V2LuLaO8 (I-4m2, No. 119), (100)-plane biaxial strain: -2.4%
functional: HSE06
calculated electronic band gap: 4.5 eV

PtPd2CoGe8 (C2, No. 5)
functional: PBEsol
cell volume per atom: 16 Å3/atom

Ni5Si (Cmmm, No. 65), spin polarisation off
functional: TASK
N(E) within ~0.4 eV of E_F: 1.128 states/eV per atom

BeGePSb (Cc, No. 9)
functional: HSE06
transverse sound velocity v_t of the polycrystalline aggregate: 3.442 km s⁻¹
elastic-constant Debye temperature T_D: 410.8 K

CaPt2Au4 (I4/mmm), +1.2% uniaxial strain along [110]
functional: PBEsol
N(E) within ~0.2 eV of E_F: 0.408 states/eV per atom
elastic strain energy: 1.453 meV atom⁻¹
σ (uniaxial, tension positive): 2.002 GPa

IrAg7 (Fm-3m)
functional: LDA (VWN)
N(E) within ~0.2 eV of E_F: 0.419 states/eV per atom

SiP2O6F2 (P-3), -1.5% biaxial strain in the (0001) plane
functional: HLE16
calculated min. direct gap: 7.529 eV

SnSc6Te4S (C2/m, No. 12)
functional: PBEsol
lowest q = 0 optical phonon frequency ν_opt (minus sign if imaginary): 59.36 cm-1

Cu3Au-type Pt3Cr
functional: HSE12s
calculated electronic band gap: 0.0 eV

SnIrTe (P21/c, No. 14)
functional: sX-LDA
calculated electronic band gap: 0.4 eV

Mg2N (R-3m, No. 166)
functional: optB88-vdW
calculated electronic band gap: 0.0 eV

CoAlSe3 (Cmc21, No. 36), lattice fixed to that of FeCoSe3
functional: LDA
calculated electronic band gap: 0.0 eV